CsNaTe [P4/nmm, no. 129] / r2SCAN meta-GGA / r2SCAN gap without the coupling 2.68 eV